Computed values

| Compound | System | Method | Remark | E_diss at 0 K [eV] |
|---|---|---|---|---|
| gas-phase dissociation InMe(NH3)⁺ → InMe + NH3⁺ | - | ωB97M-V//ωB97X-D3(BJ) | not checked against measurements | 3.85 |
| dissociation of AsOBr⁻ into AsBr⁻ and O in the gas phase | - | ωB97M-V//ωB97X-D3(BJ) | not checked against measurements | 5.48 |
| gas-phase dissociation Ga(EtCp)Me⁺ → GaMe⁺ + EtCp | - | ωB97M-V//ωB97X-D3(BJ) | not checked against measurements | 3.77 |
| gas-phase dissociation NFCl2⁻ (in loosely held pieces) → NFCl⁻ (as loosely held pieces) + Cl | - | ωB97M-V//ωB97X-D3(BJ) | not checked against measurements; a ground state's spin is unsure | 2.14 |
| dissociation of IrS2⁻ into IrS⁻ and S in the gas phase | - | ωB97M-V//ωB97X-D3(BJ) | not checked against measurements | 5.09 |
| gas-phase dissociation SnMe(OMe)2⁺ → Sn(OMe)2⁺ (rearranged) + CH3 | - | ωB97M-V//ωB97X-D3(BJ) | not checked against measurements | 2.12 |
| the gas-phase dissociation PtF4⁻ → PtF3 + F⁻ | - | ωB97M-V//ωB97X-D3(BJ) | not checked against measurements | 4.87 |
| gas-phase dissociation SnMeI3⁻ → SnMeI2 + I⁻ | - | ωB97M-V//ωB97X-D3(BJ) | not checked against measurements | 1.71 |
| gas-phase dissociation WOCl4(NCMe)⁻ (in loosely held pieces) → WCl4(NCMe)⁻ + O | NCMe: acetonitrile | ωB97M-V//ωB97X-D3(BJ) | not checked against measurements | 7.20 |
| unimolecular decomposition of the free SiFCl2Br cation to F + SiCl2Br⁺ | - | ωB97M-V//ωB97X-D3(BJ) | not checked against measurements | 3.23 |
| reaction Ru(CO)4(OH2)⁺(g) → Ru(CO)4⁺(g) + H2O(g) | - | ωB97M-V//ωB97X-D3(BJ) | not checked against measurements | 0.73 |
| dissociation of GeBrI2⁻ into GeI2⁻ and Br in the gas phase | - | ωB97M-V//ωB97X-D3(BJ) | not checked against measurements | 3.50 |
| gas-phase dissociation C2H5I⁻ (in loosely held pieces) → CH2ICH2⁻ (as loosely held pieces) + H | parent molecule: iodoethane | ωB97M-V//ωB97X-D3(BJ) | not checked against measurements | 1.54 |
| dissociation of WO2(OH)2⁻ into WO(OH)2⁻ and O in the gas phase | - | ωB97M-V//ωB97X-D3(BJ) | not checked against measurements | 7.11 |
| gas-phase dissociation Te(iPr)2⁻ (in loosely held pieces) → Te(iPr)⁻ + iPr | - | ωB97M-V//ωB97X-D3(BJ) | not checked against measurements; the ion is at best metastable | 0.21 |
| gas-phase dissociation BBr3(OMe2)⁻ (in loosely held pieces) → BBr3⁻ + Me2O | - | ωB97M-V//ωB97X-D3(BJ) | not checked against measurements | 1.80 |
| formation of the Cl⁺ fragment ion from gaseous PtCl2(CO)⁺ by neutral loss of PtCl(CO) | - | ωB97M-V//ωB97X-D3(BJ) | not checked against measurements | 5.49 |
| gas-phase dissociation Hf(EtCp)(NMe2)⁻ → Hf(EtCp)⁻ + NMe2 | - | ωB97M-V//ωB97X-D3(BJ) | not checked against measurements; a ground state's spin is unsure | 3.89 |
| gas-phase dissociation TiH2Cl2⁺ (rearranged) → TiH2Cl⁺ (rearranged) + Cl | - | ωB97M-V//ωB97X-D3(BJ) | not checked against measurements; unsure, as CCSD(T) disagrees | 3.79 |
| the gas-phase dissociation SiCl2(NHtBu)⁺ → SiCl(NHtBu) + Cl⁺ | - | ωB97M-V//ωB97X-D3(BJ) | not checked against measurements | 9.03 |
| loss of neutral SH from Se(SH)2⁻ to form Se(SH)⁻ in the gas phase | - | ωB97M-V//ωB97X-D3(BJ) | not checked against measurements | 1.32 |
| ReOF5⁻(g) → ReF5(g) + O⁻(g) | - | ωB97M-V//ωB97X-D3(BJ) | not checked against measurements; far from the other functionals | 7.79 |
| gas-phase reaction In(SiH3)⁻ → In + SiH3⁻ | - | ωB97M-V//ωB97X-D3(BJ) | not checked against measurements | 1.33 |
| reaction SiCl2(CO)⁺(g) → SiCl2⁺(g) + CO(g) | - | ωB97M-V//ωB97X-D3(BJ) | not checked against measurements | 0.85 |
| the gas-phase dissociation IrCl(CO)2⁺ → IrCl(CO)⁺ + CO | - | ωB97M-V//ωB97X-D3(BJ) | not checked against measurements | 2.20 |
| the gas-phase dissociation GaHF⁺ → GaH⁺ + F | - | ωB97M-V//ωB97X-D3(BJ) | not checked against measurements | 4.49 |
| gas-phase fragmentation of precursor ion [CF3SH]⁻ (a loose complex) to product ion [CF3]⁻ by neutral loss of SH | parent molecule: trifluoromethanethiol | ωB97M-V//ωB97X-D3(BJ) | not checked against measurements | 2.27 |
| unimolecular decomposition of the free WO2F cation to O + WOF⁺ | - | ωB97M-V//ωB97X-D3(BJ) | not checked against measurements | 5.95 |
| formation of the H⁺ fragment ion from gaseous MoHCl2⁺ by neutral loss of MoCl2 | - | ωB97M-V//ωB97X-D3(BJ) | not checked against measurements | 7.08 |
| MoOS2⁻(g) → MoOS(g) + S⁻(g) | - | ωB97M-V//ωB97X-D3(BJ) | not checked against measurements; unsure, as CCSD(T) disagrees | 5.50 |
| gas-phase dissociation i-C3F7I⁻ → CF3CFI⁻ + CF3 | parent molecule: heptafluoro-2-iodopropane | ωB97M-V//ωB97X-D3(BJ) | not checked against measurements | 3.32 |
| formation of the F⁺ fragment ion from gaseous CrF2⁺ by neutral loss of CrF | - | ωB97M-V//ωB97X-D3(BJ) | not checked against measurements | 12.82 |